TiCu2Ni3 [Imm2] by r²SCAN -> bulk elastic modulus 190 GPa